| crystal | symmetry | system | functional | remark | result |
|---|---|---|---|---|---|
| La2TeS2 | P-3m1 | electrons | r2SCAN with spin–orbit coupling | - | thermopower at 600 K for a doping level of 1e+18 cm⁻³ -597 uV/K; thermopower at 600 K for a doping level of 1e+19 cm⁻³ -400 uV/K; thermopower at 600 K for a doping level of 1e+20 cm⁻³ -212 uV/K; thermopower at 600 K for a doping level of 1e+21 cm⁻³ -80 uV/K |
| ordered Hg0.5Zn0.5Te | No. 8 | electrons | HSE06 with spin–orbit coupling | - | maximum PF/τ at 300 K 0.96 ×10¹⁰ W/(m K² s); maximum PF/τ at 600 K 2.6 ×10¹⁰ W/(m K² s); maximum PF/τ at 900 K 5.0 ×10¹⁰ W/(m K² s) |
| lautite (CuAsS) | No. 62 | - | r2SCAN with spin–orbit coupling | The undoped crystal's own electrons and holes change the coefficient by 10 μV/K or more up to 10¹⁹ per cm³ at 300 K, up to 10²⁰ at 600 K and up to 10²⁰ at 900 K, and the second set's often at heavier doping and lower temperature too. Those values, of which some even have their sign reversed, hang on the overlap, and on giving electrons and holes the same relaxation time. r2SCAN can close a real gap. HSE06 gives these bands a gap of 0.57 eV | intrinsic a-axis conductivity per unit relaxation time (σa/τ) at T = 300 K 0.59 ×10¹⁸ per Ω m s; intrinsic a-axis conductivity per unit relaxation time (σa/τ) at T = 600 K 1.8 ×10¹⁸ per Ω m s; intrinsic a-axis conductivity per unit relaxation time (σa/τ) at T = 900 K 3.7 ×10¹⁸ per Ω m s; σb/τ (undoped, 300 K) 3.0 ×10¹⁸ per Ω m s; σb/τ (undoped, 600 K) 8.8 ×10¹⁸ per Ω m s; σb/τ (undoped, 900 K) 18 ×10¹⁸ per Ω m s |
| MgTi2O5 | Cmc21 | electrons | r2SCAN with spin–orbit coupling | - | thermopower at 900 K for a doping level of 1e+18 cm⁻³ -785 uV/K; thermopower at 900 K for a doping level of 1e+19 cm⁻³ -587 uV/K; thermopower at 900 K for a doping level of 1e+20 cm⁻³ -389 uV/K; thermopower at 900 K for a doping level of 1e+21 cm⁻³ -194 uV/K |